With DFT (PBEsol), we obtain for BaCaMg2Au4Sn2 (C222) a D(E) averaged from about 0.4 eV below to about 0.4 eV above EF of 0.501 states/eV per atom, an isotropic shear modulus μ (Hill approximation) of 17.69 GPa, a VRH Young's modulus of 48.79 GPa, a maximum zone-centre vibrational frequency of the computational cell of 239.9 cm⁻¹, a mixing energy relative to BaMgAu2Sn and CaMgAu2Sn in the I-4m2 structure of 7.111 meV/atom and a Poisson's ratio (Voigt–Reuss–Hill average) of 0.379.
Calculations on ZrCuSn (P-6m2, no. 187) (at the lattice parameters of ZrCuGa) with DFT (PBEsol) yield a D(E) averaged from about 0.4 eV below to about 0.4 eV above EF of 0.415 states/eV per atom, a direction-averaged Drude plasma frequency of 2.167 eV, a basal-plane Drude plasma energy ħω_p of 2.133 eV, an intraband plasma frequency ωp (E ∥ c) of 2.234 eV, a directionally averaged resistivity–mean free path product of 26.16 10⁻¹⁶ Ω m² and a basal-plane ρλ of 27.12 10⁻¹⁶ Ω m².
Calculations on Si5C (P-6m2, no. 187) with HISS yield a D(E) averaged from about 0.4 eV below to about 0.4 eV above EF of 0.028 states/eV per atom.
With r2SCAN meta-GGA, we obtain for V10InGa (C2/m, no. 12) (+2% biaxial strain in (100), no Poisson relaxation) a D(E) averaged from about 0.4 eV below to about 0.4 eV above EF of 0.969 states/eV per atom, a strain energy Es of 13.90 meV/atom and a direction-averaged in-plane stress σip (positive for tension) of 7.496 GPa.
Calculations on Ti2CoAl8 (P4/mmm, no. 123) with HISS+SOC yield a D(E) averaged from about 0.4 eV below to about 0.4 eV above EF of 0.322 states/eV per atom.
Calculations on ScTa2Fe3 (P4/mmm) with DFT-LDA yield a D(E) averaged from about 0.4 eV below to about 0.4 eV above EF of 0.881 states/eV per atom, a spin polarization around the Fermi energy of 26.92 % and a largest local magnetic moment (spin contribution) of 0.660 Bohr magnetons.
Calculations on Ta2Mo2Se5Te3 (P3m1, no. 156) with rVV10 yield a D(E) averaged from about 0.4 eV below to about 0.4 eV above EF of 0.428 states/eV per atom, a spin polarization around the Fermi energy of -1.14 % and a largest local magnetic moment (spin contribution) of 0.172 Bohr magnetons.
Calculations on ScCoIr2B2 (Cccm, no. 66) with DFT (PBEsol) yield a D(E) averaged from about 0.4 eV below to about 0.4 eV above EF of 0.456 states/eV per atom.
With DFT-LDA, we obtain for HfNb2Au9 (P-3m1) (remark: doubtful: a missing or small moment may come from starting with too little spin, or none) a D(E) averaged from about 0.4 eV below to about 0.4 eV above EF of 1.415 states/eV per atom.
With HSE06 hybrid DFT, we obtain for IrPtO4 (Cmmm, no. 65) (remark: doubtful: the cells may be in different spin or electronic states, so their differences needn't come from the stated change) a D(E) averaged from about 0.4 eV below to about 0.4 eV above EF of 0.336 states/eV per atom and a maximum zone-centre vibrational frequency of the computational cell of 805.8 cm⁻¹.
With DFT (PBEsol), we obtain for TaTiN2 (P321) (on the lattice of TaMoN2) a D(E) averaged from about 0.4 eV below to about 0.4 eV above EF of 0.413 states/eV per atom.
With HISS+SOC, we obtain for Al2TaNbSe8 (Immm) a D(E) averaged from about 0.4 eV below to about 0.4 eV above EF of 0.112 states/eV per atom.
Calculations on SnSi7C2Ge6 (Imm2, no. 44) with TPSS yield a D(E) averaged from about 0.4 eV below to about 0.4 eV above EF of 0.188 states/eV per atom.
With DFT-LDA, we obtain for ZrTa2Rh9 (P-3m1, no. 164) (uniaxially strained by +1% along [11-20]) a D(E) averaged from about 0.4 eV below to about 0.4 eV above EF of 0.723 states/eV per atom.
Calculations on Be2V (P63/mmc, no. 194) (at the lattice parameters of Be2Mo) with DFT-LDA yield a D(E) averaged from about 0.4 eV below to about 0.4 eV above EF of 0.870 states/eV per atom.
With r2SCAN meta-GGA, we obtain for YScSn2 (Pm) a D(E) averaged from about 0.4 eV below to about 0.4 eV above EF of 0.548 states/eV per atom.
With DFT (PBEsol), we obtain for Y2SiGe3 (C2221, no. 20) a D(E) averaged from about 0.4 eV below to about 0.4 eV above EF of 0.361 states/eV per atom, a maximum zone-centre vibrational frequency of the computational cell of 341.2 cm⁻¹ and a mixing energy relative to YSi2 and YGe2 in the I41/amd structure of 14.40 meV/atom.
With SOGGA, we obtain for Ni4CuAgAl6 (C2/m, no. 12) (at the lattice parameters of Ti4CuAgAl6) a D(E) averaged from about 0.4 eV below to about 0.4 eV above EF of 0.457 states/eV per atom.
Calculations on Ti6HfV2In3 (Cmmm, no. 65) with r2SCAN meta-GGA yield a D(E) averaged from about 0.4 eV below to about 0.4 eV above EF of 1.096 states/eV per atom.
Calculations on AgSn4 (Ccce, no. 68) with DFT (PBEsol) yield a D(E) averaged from about 0.4 eV below to about 0.4 eV above EF of 0.447 states/eV per atom and a maximum zone-centre vibrational frequency of the computational cell of 149.0 cm⁻¹.
With HSE06 hybrid DFT, we obtain for CaSr2InO (P4/mmm, no. 123) a D(E) averaged from about 0.4 eV below to about 0.4 eV above EF of 0.363 states/eV per atom and a maximum zone-centre vibrational frequency of the computational cell of 394.9 cm⁻¹.
Calculations on Ta4NbW (C2/m, no. 12) with optB88-vdW yield a D(E) averaged from about 0.4 eV below to about 0.4 eV above EF of 1.167 states/eV per atom.
Calculations on Ga2AlN2As (P3m1, no. 156) with r²SCAN+SOC yield a D(E) averaged from about 0.4 eV below to about 0.4 eV above EF of 0.096 states/eV per atom.
With HISS+SOC, we obtain for Ca2AgAuCu2Si4 (C222, no. 21) a D(E) averaged from about 0.4 eV below to about 0.4 eV above EF of 0.244 states/eV per atom.